Relaxed structures from a DFT study of the reaction W(CO)6 → W(CO)5* + CO* (dissociative adsorption) on bare Rh(111)

They can include metastable forms and reference structures, such as a clean host or a free molecule. Learned potentials proposed many of the starting structures, and made any amorphous part.

A slab (C6O6Rh64W, net moment 1.4 μB), relaxed in r2SCAN+rVV10 with the first 32 atoms held:
77
Lattice="10.7142 0 0 -5.3571 9.2788 0 0 0 27.5" pbc="T T F"
Rh 0 1.546 6
Rh 2.679 1.546 6
Rh 5.357 1.546 6
Rh 8.036 1.546 6
Rh -1.339 3.866 6
Rh 1.339 3.866 6
Rh 4.018 3.866 6
Rh 6.696 3.866 6
Rh -2.679 6.186 6
Rh 0 6.186 6
Rh 2.679 6.186 6
Rh 5.357 6.186 6
Rh -4.018 8.506 6
Rh -1.339 8.506 6
Rh 1.339 8.506 6
Rh 4.018 8.506 6
Rh 1.339 0.773 8.187
Rh 4.018 0.773 8.187
Rh 6.696 0.773 8.187
Rh 9.375 0.773 8.187
Rh 0 3.093 8.187
Rh 2.679 3.093 8.187
Rh 5.357 3.093 8.187
Rh 8.036 3.093 8.187
Rh -1.339 5.413 8.187
Rh 1.339 5.413 8.187
Rh 4.018 5.413 8.187
Rh 6.696 5.413 8.187
Rh -2.679 7.732 8.187
Rh 0 7.732 8.187
Rh 2.679 7.732 8.187
Rh 5.357 7.732 8.187
Rh -0.003 0.007 10.33
Rh 5.352 0.002 10.326
Rh 8.033 0.002 10.343
Rh -1.335 2.313 10.341
Rh 4.027 2.307 10.336
Rh 6.681 2.319 10.342
Rh 0.003 4.637 10.332
Rh 2.678 4.628 10.335
Rh 5.344 4.633 10.347
Rh 8.024 4.633 10.34
Rh -4.023 6.966 10.339
Rh -1.339 6.97 10.336
Rh 4.006 6.956 10.341
Rh 2.679 0.02 10.357
Rh 1.355 2.312 10.351
Rh 1.358 6.955 10.365
Rh 5.361 1.533 12.508
Rh -0.001 1.563 12.489
Rh -1.353 3.872 12.495
Rh 1.288 3.88 12.471
Rh 6.71 3.875 12.517
Rh -2.678 6.186 12.492
Rh -0.02 6.193 12.496
Rh 2.656 6.182 12.543
Rh 5.382 6.21 12.482
Rh -4.024 8.497 12.494
Rh -1.339 8.485 12.493
Rh 8.03 1.58 12.568
Rh 4.013 3.915 12.562
Rh 1.308 8.503 12.565
Rh 4.041 8.501 12.557
Rh 2.648 1.541 12.69
C 8.059 0.002 13.906
C 3.56 4.419 14.47
C 2.276 1.483 14.644
W 4.257 2.445 14.749
O 3.08 5.467 14.783
O 8.047 0.015 15.088
O 1.379 1.07 15.277
C 4.818 0.61 15.485
C 6.032 3.127 15.464
O 7.018 3.477 15.931
O -0.261 8.888 15.958
C 3.477 2.853 16.568
O 2.979 3.111 17.561

A slab (C6O6Rh64W, net moment 1.4 μB), relaxed in r2SCAN+rVV10 with the first 32 atoms held:
77
Lattice="10.7142 0 0 -5.3571 9.2788 0 0 0 27.5" pbc="T T F"
Rh 0 1.546 6
Rh 2.679 1.546 6
Rh 5.357 1.546 6
Rh 8.036 1.546 6
Rh -1.339 3.866 6
Rh 1.339 3.866 6
Rh 4.018 3.866 6
Rh 6.696 3.866 6
Rh -2.679 6.186 6
Rh 0 6.186 6
Rh 2.679 6.186 6
Rh 5.357 6.186 6
Rh -4.018 8.506 6
Rh -1.339 8.506 6
Rh 1.339 8.506 6
Rh 4.018 8.506 6
Rh 1.339 0.773 8.187
Rh 4.018 0.773 8.187
Rh 6.696 0.773 8.187
Rh 9.375 0.773 8.187
Rh 0 3.093 8.187
Rh 2.679 3.093 8.187
Rh 5.357 3.093 8.187
Rh 8.036 3.093 8.187
Rh -1.339 5.413 8.187
Rh 1.339 5.413 8.187
Rh 4.018 5.413 8.187
Rh 6.696 5.413 8.187
Rh -2.679 7.732 8.187
Rh 0 7.732 8.187
Rh 2.679 7.732 8.187
Rh 5.357 7.732 8.187
Rh -0.006 0.009 10.335
Rh 2.676 0.001 10.344
Rh 5.352 0.01 10.338
Rh 8.034 0.016 10.35
Rh -1.327 2.313 10.332
Rh 1.328 2.32 10.335
Rh 6.708 2.319 10.341
Rh -2.673 4.629 10.341
Rh -0.015 4.633 10.349
Rh 2.667 4.633 10.336
Rh 5.359 4.638 10.329
Rh -1.35 6.958 10.338
Rh 1.332 6.963 10.336
Rh 4.018 6.972 10.336
Rh 4.027 2.307 10.357
Rh -4.002 6.957 10.357
Rh 0.004 1.544 12.516
Rh 5.35 1.565 12.526
Rh 1.355 3.88 12.502
Rh 4.001 3.878 12.494
Rh 6.646 3.895 12.464
Rh -2.698 6.183 12.526
Rh 0.016 6.205 12.484
Rh 2.678 6.186 12.491
Rh 5.338 6.194 12.494
Rh 1.331 8.482 12.485
Rh 4.014 8.485 12.502
Rh 7.997 1.531 12.606
Rh 2.664 1.58 12.565
Rh -1.345 3.908 12.605
Rh -4.055 8.501 12.565
Rh -1.326 8.498 12.562
C -2.675 9.276 13.908
C 7.391 1.692 14.517
C -1.783 4.357 14.516
W -1.276 2.287 14.749
O 6.29 1.519 14.924
O -2.185 5.398 14.919
O 2.655 0.013 15.09
C 9.87 0.416 15.463
C 0.559 2.849 15.466
O 1.56 3.146 15.931
O 4.756 8.678 15.926
C 8.683 2.723 16.574
O 8.197 3.003 17.567

A slab (C6O6Rh64W, net moment 2.3 μB), relaxed in r2SCAN+rVV10 with the first 32 atoms held:
77
Lattice="10.7142 0 0 -5.3571 9.2788 0 0 0 27.5" pbc="T T F"
Rh 0 1.546 6
Rh 2.679 1.546 6
Rh 5.357 1.546 6
Rh 8.036 1.546 6
Rh -1.339 3.866 6
Rh 1.339 3.866 6
Rh 4.018 3.866 6
Rh 6.696 3.866 6
Rh -2.679 6.186 6
Rh 0 6.186 6
Rh 2.679 6.186 6
Rh 5.357 6.186 6
Rh -4.018 8.506 6
Rh -1.339 8.506 6
Rh 1.339 8.506 6
Rh 4.018 8.506 6
Rh 1.339 0.773 8.187
Rh 4.018 0.773 8.187
Rh 6.696 0.773 8.187
Rh 9.375 0.773 8.187
Rh 0 3.093 8.187
Rh 2.679 3.093 8.187
Rh 5.357 3.093 8.187
Rh 8.036 3.093 8.187
Rh -1.339 5.413 8.187
Rh 1.339 5.413 8.187
Rh 4.018 5.413 8.187
Rh 6.696 5.413 8.187
Rh -2.679 7.732 8.187
Rh 0 7.732 8.187
Rh 2.679 7.732 8.187
Rh 5.357 7.732 8.187
Rh 1.341 2.312 10.326
Rh 4.019 2.312 10.323
Rh 6.683 2.309 10.339
Rh -2.678 4.639 10.329
Rh 5.355 4.63 10.34
Rh -4.012 6.959 10.329
Rh -1.335 6.978 10.343
Rh 4.016 6.974 10.347
Rh -2.664 9.27 10.337
Rh 0.001 9.277 10.348
Rh 5.356 9.273 10.341
Rh 8.016 0.004 10.35
Rh 9.354 2.302 10.352
Rh 2.691 4.642 10.353
Rh -0.001 4.652 10.35
Rh 1.338 6.975 10.361
Rh 2.649 1.542 12.473
Rh 0.031 1.551 12.479
Rh -1.342 3.842 12.487
Rh 1.331 3.849 12.478
Rh 3.984 3.91 12.533
Rh 6.744 3.901 12.48
Rh -0.005 6.102 12.514
Rh -2.691 6.185 12.483
Rh 2.699 6.166 12.479
Rh 5.383 6.183 12.48
Rh -3.973 8.499 12.486
Rh 4.097 8.474 12.52
Rh 5.337 1.65 12.56
Rh 8.055 1.563 12.652
Rh -1.313 8.532 12.662
Rh 1.371 8.469 12.68
C 8.031 0.137 14.068
C -0.195 7.775 14.127
C 4.901 2.279 14.367
O -0.234 6.659 14.636
O 3.646 8.915 14.637
O 4.327 3.288 14.693
W 5.895 0.499 14.917
C 4.264 0.383 16.081
C 6.879 1.835 16.053
C 1.299 8.494 16.321
O 3.328 0.308 16.733
O 7.447 2.588 16.699
O 1.704 7.804 17.129

A slab (C6O6Rh64W, net moment 0.5 μB), relaxed in r2SCAN+rVV10 with the first 32 atoms held:
77
Lattice="10.7142 0 0 -5.3571 9.2788 0 0 0 27.5" pbc="T T F"
Rh 0 1.546 6
Rh 2.679 1.546 6
Rh 5.357 1.546 6
Rh 8.036 1.546 6
Rh -1.339 3.866 6
Rh 1.339 3.866 6
Rh 4.018 3.866 6
Rh 6.696 3.866 6
Rh -2.679 6.186 6
Rh 0 6.186 6
Rh 2.679 6.186 6
Rh 5.357 6.186 6
Rh -4.018 8.506 6
Rh -1.339 8.506 6
Rh 1.339 8.506 6
Rh 4.018 8.506 6
Rh 1.339 0.773 8.187
Rh 4.018 0.773 8.187
Rh 6.696 0.773 8.187
Rh 9.375 0.773 8.187
Rh 0 3.093 8.187
Rh 2.679 3.093 8.187
Rh 5.357 3.093 8.187
Rh 8.036 3.093 8.187
Rh -1.339 5.413 8.187
Rh 1.339 5.413 8.187
Rh 4.018 5.413 8.187
Rh 6.696 5.413 8.187
Rh -2.679 7.732 8.187
Rh 0 7.732 8.187
Rh 2.679 7.732 8.187
Rh 5.357 7.732 8.187
Rh 2.679 0 10.339
Rh 5.357 0.002 10.342
Rh 8.037 0 10.343
Rh 10.712 -0.001 10.342
Rh -1.34 2.321 10.343
Rh 1.339 2.32 10.338
Rh 4.019 2.319 10.343
Rh 6.696 2.318 10.343
Rh -2.677 4.638 10.342
Rh -0.001 4.639 10.343
Rh 2.679 4.639 10.338
Rh 5.357 4.639 10.338
Rh -4.018 6.959 10.339
Rh -1.339 6.959 10.339
Rh 1.34 6.959 10.338
Rh 4.018 6.96 10.343
Rh 0.004 1.547 12.495
Rh 2.673 1.546 12.497
Rh 5.355 1.546 12.514
Rh 8.036 1.546 12.502
Rh -1.339 3.868 12.514
Rh 1.343 3.865 12.498
Rh 4.016 3.87 12.497
Rh 6.694 3.869 12.495
Rh -2.68 6.189 12.498
Rh 0.002 6.19 12.498
Rh 2.676 6.183 12.498
Rh 5.36 6.182 12.498
Rh -4.015 8.505 12.498
Rh -1.342 8.503 12.498
Rh 1.338 8.502 12.495
Rh 4.019 8.504 12.514
O 5.31 1.553 15.301
O -1.315 3.888 15.317
O 4.028 8.467 15.315
C 8.881 0.055 15.87
C 6.31 1.548 15.86
C 8.891 3.023 15.872
W 8.02 1.541 16.982
C 7.171 0.097 18.166
C 9.681 1.531 18.187
C 7.186 2.991 18.169
O 6.725 3.796 18.835
O 1.342 8.576 18.83
O -0.115 1.525 18.865

A slab (C6O6Rh64W, net moment 2 μB), relaxed in r2SCAN+rVV10 with the first 32 atoms held:
77
Lattice="10.7142 0 0 -5.3571 9.2788 0 0 0 27.5" pbc="T T F"
Rh 0 1.546 6
Rh 2.679 1.546 6
Rh 5.357 1.546 6
Rh 8.036 1.546 6
Rh -1.339 3.866 6
Rh 1.339 3.866 6
Rh 4.018 3.866 6
Rh 6.696 3.866 6
Rh -2.679 6.186 6
Rh 0 6.186 6
Rh 2.679 6.186 6
Rh 5.357 6.186 6
Rh -4.018 8.506 6
Rh -1.339 8.506 6
Rh 1.339 8.506 6
Rh 4.018 8.506 6
Rh 1.339 0.773 8.187
Rh 4.018 0.773 8.187
Rh 6.696 0.773 8.187
Rh 9.375 0.773 8.187
Rh 0 3.093 8.187
Rh 2.679 3.093 8.187
Rh 5.357 3.093 8.187
Rh 8.036 3.093 8.187
Rh -1.339 5.413 8.187
Rh 1.339 5.413 8.187
Rh 4.018 5.413 8.187
Rh 6.696 5.413 8.187
Rh -2.679 7.732 8.187
Rh 0 7.732 8.187
Rh 2.679 7.732 8.187
Rh 5.357 7.732 8.187
Rh 8.032 0 10.341
Rh 10.708 0.005 10.346
Rh -1.335 2.332 10.314
Rh 4.002 2.332 10.308
Rh 6.687 2.319 10.331
Rh 0.002 4.651 10.335
Rh 4.021 6.948 10.339
Rh 6.693 6.95 10.335
Rh -1.337 6.951 10.34
Rh -2.675 9.278 10.331
Rh 5.372 0.002 10.351
Rh 1.33 2.315 10.362
Rh 2.681 4.643 10.352
Rh 5.369 4.625 10.353
Rh 8.017 4.621 10.352
Rh 1.341 6.976 10.365
Rh 2.677 1.508 12.481
Rh 5.276 1.525 12.466
Rh 8.131 1.527 12.485
Rh -1.317 3.888 12.472
Rh -2.687 6.171 12.496
Rh -0.027 6.209 12.494
Rh 5.401 6.178 12.493
Rh -4.01 8.485 12.487
Rh -1.351 8.479 12.49
Rh 4.028 8.45 12.479
Rh 0.044 1.551 12.556
Rh 4.037 3.848 12.555
Rh 1.321 3.864 12.569
Rh 2.686 6.214 12.578
Rh 6.701 3.814 12.736
Rh 1.337 8.532 12.738
C 2.678 4.636 13.907
C 8.776 1.536 14.446
W 6.696 1.557 14.626
O -0.775 1.525 14.729
C 6.651 3.674 14.868
C 1.299 8.722 14.886
O 2.717 4.619 15.087
C 4.721 1.528 15.191
O 6.602 4.647 15.51
O 1.243 7.761 15.544
O 3.65 1.491 15.6
C 7.195 1.559 16.604
O 7.516 1.559 17.696

A slab (C6O6Rh64W, net moment 1.4 μB), relaxed in r2SCAN+rVV10 with the first 32 atoms held:
77
Lattice="10.7142 0 0 -5.3571 9.2788 0 0 0 27.5" pbc="T T F"
Rh 0 1.546 6
Rh 2.679 1.546 6
Rh 5.357 1.546 6
Rh 8.036 1.546 6
Rh -1.339 3.866 6
Rh 1.339 3.866 6
Rh 4.018 3.866 6
Rh 6.696 3.866 6
Rh -2.679 6.186 6
Rh 0 6.186 6
Rh 2.679 6.186 6
Rh 5.357 6.186 6
Rh -4.018 8.506 6
Rh -1.339 8.506 6
Rh 1.339 8.506 6
Rh 4.018 8.506 6
Rh 1.339 0.773 8.187
Rh 4.018 0.773 8.187
Rh 6.696 0.773 8.187
Rh 9.375 0.773 8.187
Rh 0 3.093 8.187
Rh 2.679 3.093 8.187
Rh 5.357 3.093 8.187
Rh 8.036 3.093 8.187
Rh -1.339 5.413 8.187
Rh 1.339 5.413 8.187
Rh 4.018 5.413 8.187
Rh 6.696 5.413 8.187
Rh -2.679 7.732 8.187
Rh 0 7.732 8.187
Rh 2.679 7.732 8.187
Rh 5.357 7.732 8.187
Rh 1.343 2.317 10.332
Rh 4.017 2.309 10.334
Rh 6.683 2.313 10.347
Rh 9.363 2.314 10.34
Rh -2.684 4.647 10.34
Rh 5.345 4.636 10.341
Rh 0.001 4.65 10.336
Rh -4.021 6.966 10.33
Rh 1.334 6.961 10.325
Rh 4.016 6.96 10.343
Rh -5.353 9.272 10.341
Rh 0.008 9.266 10.337
Rh 2.663 9.277 10.342
Rh 2.697 4.636 10.366
Rh -1.339 6.979 10.357
Rh -2.663 9.271 10.351
Rh -0.013 1.553 12.494
Rh 2.628 1.56 12.471
Rh 8.049 1.556 12.516
Rh -1.338 3.866 12.492
Rh 1.32 3.873 12.496
Rh 3.995 3.862 12.544
Rh 6.722 3.89 12.482
Rh -2.685 6.178 12.494
Rh 0 6.165 12.493
Rh -4.018 8.522 12.487
Rh 1.343 8.492 12.508
Rh 5.352 1.595 12.561
Rh 2.647 6.184 12.565
Rh 5.38 6.181 12.559
Rh 4.013 8.539 12.567
Rh -1.369 8.5 12.695
C 4.041 6.961 13.907
C 4.902 2.102 14.47
C -1.74 8.434 14.643
W 5.6 0.131 14.749
O 4.422 3.152 14.779
O 4.028 6.975 15.089
O -2.626 8.016 15.286
C 7.374 0.812 15.464
C 0.807 7.579 15.495
O 8.361 1.164 15.928
O 1.085 6.58 15.974
C 4.814 0.539 16.564
O 4.314 0.796 17.557

A slab (C6O6Rh64W, net moment 1.4 μB), relaxed in r2SCAN+rVV10 with the first 32 atoms held:
77
Lattice="10.7142 0 0 -5.3571 9.2788 0 0 0 27.5" pbc="T T F"
Rh 0 1.546 6
Rh 2.679 1.546 6
Rh 5.357 1.546 6
Rh 8.036 1.546 6
Rh -1.339 3.866 6
Rh 1.339 3.866 6
Rh 4.018 3.866 6
Rh 6.696 3.866 6
Rh -2.679 6.186 6
Rh 0 6.186 6
Rh 2.679 6.186 6
Rh 5.357 6.186 6
Rh -4.018 8.506 6
Rh -1.339 8.506 6
Rh 1.339 8.506 6
Rh 4.018 8.506 6
Rh 1.339 0.773 8.187
Rh 4.018 0.773 8.187
Rh 6.696 0.773 8.187
Rh 9.375 0.773 8.187
Rh 0 3.093 8.187
Rh 2.679 3.093 8.187
Rh 5.357 3.093 8.187
Rh 8.036 3.093 8.187
Rh -1.339 5.413 8.187
Rh 1.339 5.413 8.187
Rh 4.018 5.413 8.187
Rh 6.696 5.413 8.187
Rh -2.679 7.732 8.187
Rh 0 7.732 8.187
Rh 2.679 7.732 8.187
Rh 5.357 7.732 8.187
Rh -0.004 0.009 10.336
Rh 5.351 0.009 10.334
Rh 8.033 0.002 10.344
Rh 1.352 2.319 10.342
Rh 4.03 2.312 10.333
Rh 6.685 2.32 10.335
Rh 0.002 4.638 10.33
Rh 2.685 4.629 10.341
Rh 5.342 4.633 10.35
Rh 8.024 4.633 10.337
Rh -1.339 6.972 10.337
Rh 4.007 6.958 10.337
Rh 6.69 6.963 10.337
Rh 2.677 0.017 10.351
Rh -1.332 2.308 10.355
Rh 1.354 6.958 10.357
Rh 5.363 1.543 12.512
Rh -0.007 1.565 12.52
Rh -1.355 3.877 12.494
Rh 1.29 3.893 12.466
Rh 6.712 3.879 12.503
Rh -2.679 6.186 12.492
Rh -0.018 6.194 12.494
Rh 2.658 6.183 12.524
Rh 5.373 6.205 12.484
Rh -4.026 8.484 12.485
Rh -1.343 8.486 12.501
Rh 2.639 1.533 12.616
Rh 8.023 1.579 12.565
Rh 4.011 3.908 12.607
Rh 1.304 8.501 12.565
Rh 4.034 8.497 12.561
C 2.687 9.274 13.908
C 2.056 1.673 14.538
C 3.587 4.355 14.522
W 4.104 2.287 14.749
O 3.188 5.394 14.931
O 0.969 1.486 14.968
O 8.016 0.011 15.089
C 4.541 0.418 15.462
C 5.938 2.85 15.461
O 6.941 3.144 15.925
O -0.568 8.68 15.924
C 3.358 2.719 16.579
O 2.879 2.997 17.575

A slab (C6O6Rh64W, net moment 2.3 μB), relaxed in r2SCAN+rVV10 with the first 32 atoms held:
77
Lattice="10.7142 0 0 -5.3571 9.2788 0 0 0 27.5" pbc="T T F"
Rh 0 1.546 6
Rh 2.679 1.546 6
Rh 5.357 1.546 6
Rh 8.036 1.546 6
Rh -1.339 3.866 6
Rh 1.339 3.866 6
Rh 4.018 3.866 6
Rh 6.696 3.866 6
Rh -2.679 6.186 6
Rh 0 6.186 6
Rh 2.679 6.186 6
Rh 5.357 6.186 6
Rh -4.018 8.506 6
Rh -1.339 8.506 6
Rh 1.339 8.506 6
Rh 4.018 8.506 6
Rh 1.339 0.773 8.187
Rh 4.018 0.773 8.187
Rh 6.696 0.773 8.187
Rh 9.375 0.773 8.187
Rh 0 3.093 8.187
Rh 2.679 3.093 8.187
Rh 5.357 3.093 8.187
Rh 8.036 3.093 8.187
Rh -1.339 5.413 8.187
Rh 1.339 5.413 8.187
Rh 4.018 5.413 8.187
Rh 6.696 5.413 8.187
Rh -2.679 7.732 8.187
Rh 0 7.732 8.187
Rh 2.679 7.732 8.187
Rh 5.357 7.732 8.187
Rh 1.341 2.312 10.326
Rh 4.019 2.312 10.323
Rh 6.683 2.309 10.339
Rh -2.678 4.639 10.329
Rh 5.355 4.63 10.34
Rh -4.012 6.959 10.329
Rh -1.335 6.978 10.343
Rh 4.016 6.974 10.347
Rh -2.664 9.27 10.337
Rh 0.001 9.277 10.348
Rh 5.356 9.273 10.341
Rh 8.016 0.004 10.35
Rh 9.354 2.302 10.352
Rh 2.691 4.642 10.353
Rh -0.001 4.652 10.35
Rh 1.338 6.975 10.361
Rh 2.648 1.542 12.474
Rh 0.031 1.551 12.479
Rh -1.342 3.842 12.487
Rh 1.331 3.849 12.478
Rh 3.984 3.91 12.533
Rh 6.744 3.901 12.48
Rh -0.005 6.102 12.514
Rh -2.691 6.185 12.483
Rh 2.699 6.166 12.479
Rh 5.383 6.183 12.48
Rh -3.973 8.499 12.486
Rh 4.097 8.474 12.52
Rh 5.337 1.65 12.56
Rh 8.055 1.564 12.651
Rh -1.313 8.532 12.663
Rh 1.371 8.469 12.679
C 8.03 0.135 14.066
C -0.198 7.774 14.128
C 4.898 2.277 14.367
O -0.237 6.658 14.636
O 3.643 8.915 14.638
O 4.325 3.287 14.693
W 5.891 0.497 14.916
C 4.261 0.385 16.082
C 6.877 1.832 16.052
C 1.295 8.493 16.321
O 3.326 0.313 16.735
O 7.447 2.583 16.699
O 1.702 7.804 17.128

A slab (C6O6Rh64W, net moment 0.5 μB), relaxed in r2SCAN+rVV10 with the first 32 atoms held:
77
Lattice="10.7142 0 0 -5.3571 9.2788 0 0 0 27.5" pbc="T T F"
Rh 0 1.546 6
Rh 2.679 1.546 6
Rh 5.357 1.546 6
Rh 8.036 1.546 6
Rh -1.339 3.866 6
Rh 1.339 3.866 6
Rh 4.018 3.866 6
Rh 6.696 3.866 6
Rh -2.679 6.186 6
Rh 0 6.186 6
Rh 2.679 6.186 6
Rh 5.357 6.186 6
Rh -4.018 8.506 6
Rh -1.339 8.506 6
Rh 1.339 8.506 6
Rh 4.018 8.506 6
Rh 1.339 0.773 8.187
Rh 4.018 0.773 8.187
Rh 6.696 0.773 8.187
Rh 9.375 0.773 8.187
Rh 0 3.093 8.187
Rh 2.679 3.093 8.187
Rh 5.357 3.093 8.187
Rh 8.036 3.093 8.187
Rh -1.339 5.413 8.187
Rh 1.339 5.413 8.187
Rh 4.018 5.413 8.187
Rh 6.696 5.413 8.187
Rh -2.679 7.732 8.187
Rh 0 7.732 8.187
Rh 2.679 7.732 8.187
Rh 5.357 7.732 8.187
Rh 2.679 0 10.338
Rh 5.358 0.001 10.343
Rh 10.713 -0.001 10.343
Rh -1.339 2.319 10.338
Rh 1.339 2.32 10.338
Rh 4.019 2.319 10.343
Rh 6.695 2.318 10.342
Rh -2.678 4.639 10.339
Rh 0 4.641 10.343
Rh 2.678 4.639 10.338
Rh 5.357 4.639 10.339
Rh -4.018 6.96 10.339
Rh -1.337 6.958 10.342
Rh 1.338 6.959 10.343
Rh 4.018 6.961 10.342
Rh 2.679 9.278 10.343
Rh 2.674 1.546 12.497
Rh 5.356 1.549 12.514
Rh 8.038 1.55 12.495
Rh 0.001 1.551 12.497
Rh -1.342 3.862 12.497
Rh 1.342 3.863 12.497
Rh 4.016 3.871 12.497
Rh 6.698 3.87 12.498
Rh -2.682 6.185 12.498
Rh -0.002 6.184 12.514
Rh 2.68 6.182 12.495
Rh 5.36 6.183 12.498
Rh -4.013 8.505 12.497
Rh -1.343 8.506 12.495
Rh 1.339 8.506 12.503
Rh 4.02 8.505 12.514
O 5.334 1.585 15.309
O -0.018 6.155 15.306
O 4.062 8.507 15.305
C 5.837 0.717 15.863
C 0.484 7.024 15.861
C 3.059 8.507 15.86
W 1.343 8.51 16.974
C 7.537 0.679 18.162
C 2.18 7.067 18.167
C -0.321 8.507 18.172
O 8.002 1.48 18.83
O 2.645 6.268 18.837
O -1.245 8.507 18.844
